Simulation summary

| Compound | Symmetry | Case | Method | Remark | Electronic DOS in a window of about ±0.2 eV centered on the Fermi energy [states/eV per atom] |
|---|---|---|---|---|---|
| WRh3 | I4/mmm | (100) surface, 5.7 Å film | r²SCAN | - | 1.133 |
| V-Cr compound V4Cr5 | I4/mmm, No. 139 | (110)-oriented surface, 6.1 Å film | mBEEF | - | 1.182 |
| La2Ni2Ga | C2/c | (010) surface, 11.0 Å film | HSE12 | - | 0.535 |
| Ta-Ni-Al compound TaNiAl2 | - | (110)-oriented film, about 8 Å thick (on the ordered crystal's own axes), with Ge for the outermost Al | TASK | doubtful | 0.338 |